{"compound": "Pb3Sn2SSe4", "space_group": "R3m", "method": "MACE-MPA-0 (machine-learned potential)", "B0 [GPa]": 45}
{"compound": "WMo3Se3Te5", "space_group": "Pm", "system": "neutral missing Se atom (next to 2 Mo and 1 W), supercell of 24 atoms", "method": "PBE+D3(BJ)", "average nearest-neighbor outward relaxation at the defect site [angstrom]": 0.091, "largest atomic shift in the host crystal [angstrom]": 0.120}
{"compound": "NbWSSe3", "space_group": "P3m1", "system": "Bi substituting for Se (site 2 of 3), 16.7% Bi-doped", "method": "optB88-vdW", "remark": "doubtful", "density of electronic states g(E) within roughly 0.4 eV on either side of the Fermi level [states/eV per atom]": 0.550}
{"compound": "NiFe", "space_group": "R-3m", "system": "(10-10) face, thickness t = 5.0 Å", "method": "DFT-LDA", "net spin moment [μ_B/atom]": 1.72}
{"compound": "ZrMo2", "space_group": "I41/amd", "system": "neutral Mo vacancy, under -0.8% of biaxial strain in the (001) plane, 24-atom cell", "method": "DFT (PBEsol)", "average nearest-neighbor outward relaxation at the defect site [angstrom]": -0.094, "largest atomic shift in the host crystal [angstrom]": 0.113}
{"compound": "strontium diazenide", "space_group": "I4/mmm", "system": "(001) face, thickness t = 12.6 Å", "method": "DFT (PBE)", "E_vac − EF [eV]": 2.92}
{"compound": "Hf3C2N", "space_group": "I4/mmm", "system": "(001) face, thickness t = 20.6 Å", "method": "DFT (PBE)", "remark": "doubtful: it includes the strain energy of another functional's geometry", "surface energy γ [J/m2]": 1.78}
{"compound": "C54 titanium disilicide", "space_group": "Fddd", "system": "Hf substituting for Ti, 1 of 12 replaced", "method": "r2SCAN meta-GGA", "remark": "doubtful: it includes the strain energy of another functional's geometry", "ΔE_sub [eV]": 0.34}
{"compound": "WMoN2", "space_group": "Pmm2", "system": "neutral missing Mo atom (site 1 of 2), 32-atom host supercell, chemical potentials taken from the elemental phases", "method": "PET-OMAD-S (machine-learned potential)", "formation enthalpy [eV]": -0.85}
{"compound": "Sr4MgZnN4", "space_group": "Cmmm", "system": "(100) surface, 8.1 Å film", "method": "r2SCAN meta-GGA", "VBM depth below vacuum [eV]": 3.21}
{"compound": "B2 LiAg", "system": "(110) face, thickness t = 6.7 Å", "method": "rSCAN", "E_vac − EF [eV]": 3.74}
{"compound": "La3YN4", "space_group": "Pm-3m", "method": "DFT (PBEsol)", "remark": "doubtful: it includes the strain energy of another functional's geometry", "energy relative to the composition-weighted average of LaN and YN in their Fm-3m forms [meV per atom]": 59.63}